Computed values

| Formula | System | Theory | Remark | Result |
|---|---|---|---|---|
| gas-phase reaction SiCl4 → SiCl3 + Cl | - | a collision-limit estimate on ωB97M(2)//PBE0-D3(BJ) | not checked against measurements | upper limit of log10 k∞ (k∞ in s⁻¹) at 200 °C -32.7; upper limit of log10 k∞ (k∞ in s⁻¹) at 300 °C -23.9; upper limit of log10 k∞ (k∞ in s⁻¹) at 400 °C -17.7 |
| gas-phase reaction GaBr → Ga + Br | - | a collision-limit estimate on CCSD(T)//PBE0-D3(BJ) | not checked against measurements | upper limit of log10 k∞ (k∞ in s⁻¹) at 200 °C -29.5; upper limit of log10 k∞ (k∞ in s⁻¹) at 300 °C -21.8; upper limit of log10 k∞ (k∞ in s⁻¹) at 400 °C -16.3 |
| gas-phase reaction SeI2 → SeI + I | - | a collision-limit estimate on ωB97M(2)//PBE0-D3(BJ) | not checked against measurements; spin-orbit coupling is treated only roughly | upper limit of log10 k∞ (k∞ in s⁻¹) at 200 °C -0.6; upper limit of log10 k∞ (k∞ in s⁻¹) at 300 °C 2.2; upper limit of log10 k∞ (k∞ in s⁻¹) at 400 °C 4.2 |
| gas-phase reaction ZnH(iBu) → ZnH + iBu | - | a collision-limit estimate on PBE0-D3(BJ) | not checked against measurements | upper limit of log10 k∞ (k∞ in s⁻¹) at 200 °C -12.0; upper limit of log10 k∞ (k∞ in s⁻¹) at 300 °C -6.6; upper limit of log10 k∞ (k∞ in s⁻¹) at 400 °C -2.9 |
| gas-phase reaction AsMe2(OEt) → AsMe2 + OEt | - | a collision-limit estimate on PBE0-D3(BJ) | not checked against measurements | upper limit of log10 k∞ (k∞ in s⁻¹) at 200 °C -11.3; upper limit of log10 k∞ (k∞ in s⁻¹) at 300 °C -5.9; upper limit of log10 k∞ (k∞ in s⁻¹) at 400 °C -2.1 |
| gas-phase reaction Sb(NHtBu)3 → Sb(NHtBu)2 + NHtBu | - | a collision-limit estimate on ωB97M-V//PBE0-D3(BJ) | not checked against measurements | upper limit of log10 k∞ (k∞ in s⁻¹) at 200 °C -7.9; upper limit of log10 k∞ (k∞ in s⁻¹) at 300 °C -2.9; upper limit of log10 k∞ (k∞ in s⁻¹) at 400 °C 0.7 |
| gas-phase reaction Ga(NMe2)(OH)2 → Ga(NMe2)(OH) + OH | - | a collision-limit estimate on ωB97M-V//PBE0-D3(BJ) | not checked against measurements | upper limit of log10 k∞ (k∞ in s⁻¹) at 200 °C -28.9; upper limit of log10 k∞ (k∞ in s⁻¹) at 300 °C -20.7; upper limit of log10 k∞ (k∞ in s⁻¹) at 400 °C -15.0 |
| gas-phase reaction Se(SH)2 → Se(SH) + SH | - | a collision-limit estimate on ωB97M(2)//PBE0-D3(BJ) | not checked against measurements | upper limit of log10 k∞ (k∞ in s⁻¹) at 200 °C -6.2; upper limit of log10 k∞ (k∞ in s⁻¹) at 300 °C -2.1; upper limit of log10 k∞ (k∞ in s⁻¹) at 400 °C 0.8 |
| the gas-phase reaction Co(allyl)(CO)3 → Co(allyl)(CO)2 + CO | - | a collision-limit estimate on r²SCAN-D4//PBE0-D3(BJ) | not checked against measurements | upper limit of log10 k∞ (k∞ in s⁻¹) at 200 °C 3.4; upper limit of log10 k∞ (k∞ in s⁻¹) at 300 °C 6.0; upper limit of log10 k∞ (k∞ in s⁻¹) at 400 °C 7.8 |
| gas-phase reaction [Bi(OiPr)3]2 → 2 Bi(OiPr)3 | - | a collision-limit estimate on ωB97M(2)//PBE0-D3(BJ) | not checked against measurements | upper limit of log10 k∞ (k∞ in s⁻¹) at 200 °C 10.8; upper limit of log10 k∞ (k∞ in s⁻¹) at 300 °C 12.4 |
| gas-phase reaction La(vinyl)3 → La(vinyl)2 + vinyl | - | a collision-limit estimate on ωB97M-V//PBE0-D3(BJ) | not checked against measurements | upper limit of log10 k∞ (k∞ in s⁻¹) at 200 °C -18.9; upper limit of log10 k∞ (k∞ in s⁻¹) at 300 °C -12.4; upper limit of log10 k∞ (k∞ in s⁻¹) at 400 °C -7.8 |
| gas-phase reaction ZnCl(OMe) → Zn(OMe) + Cl | - | a collision-limit estimate on ωB97M-V//PBE0-D3(BJ) | not checked against measurements | upper limit of log10 k∞ (k∞ in s⁻¹) at 200 °C -31.4; upper limit of log10 k∞ (k∞ in s⁻¹) at 300 °C -23.0; upper limit of log10 k∞ (k∞ in s⁻¹) at 400 °C -17.1 |
| gas-phase reaction SiH2(NH3) → SiH2 + NH3 | - | a collision-limit estimate on ωB97M-V//PBE0-D3(BJ) | not checked against measurements | upper limit of log10 k∞ (k∞ in s⁻¹) at 200 °C 4.9; upper limit of log10 k∞ (k∞ in s⁻¹) at 300 °C 7.0; upper limit of log10 k∞ (k∞ in s⁻¹) at 400 °C 8.4 |
| gas-phase reaction Ba(dmae)2 → Ba(dmae) + dmae | dmae: 2-dimethylaminoethoxo | a collision-limit estimate on PBE0-D3(BJ) | not checked against measurements | upper limit of log10 k∞ (k∞ in s⁻¹) at 200 °C -23.3; upper limit of log10 k∞ (k∞ in s⁻¹) at 300 °C -15.5; upper limit of log10 k∞ (k∞ in s⁻¹) at 400 °C -10.0 |
| gas-phase reaction TiCl(OiPr)3 → Ti(OiPr)3 + Cl | - | a collision-limit estimate on ωB97M(2)//PBE0-D3(BJ) | not checked against measurements | upper limit of log10 k∞ (k∞ in s⁻¹) at 200 °C -29.2; upper limit of log10 k∞ (k∞ in s⁻¹) at 300 °C -21.0; upper limit of log10 k∞ (k∞ in s⁻¹) at 400 °C -15.2 |
| the gas-phase reaction TiI(NMe2)3 → TiI(NMe2)2 + NMe2 | - | a collision-limit estimate on ωB97M(2)//PBE0-D3(BJ) | not checked against measurements | upper limit of log10 k∞ (k∞ in s⁻¹) at 200 °C -17.9; upper limit of log10 k∞ (k∞ in s⁻¹) at 300 °C -11.2; upper limit of log10 k∞ (k∞ in s⁻¹) at 400 °C -6.5 |